Calculations on the reaction cyclo[CCCHCHCH]* → CCHCHCHC* on Mo/Si-terminated tetragonal MoSi2(110) with optB88-vdW//rev-vdW-DF2 (remark: not checked against measurements) yield a reaction energy with each species adsorbed separately of 0.40 eV.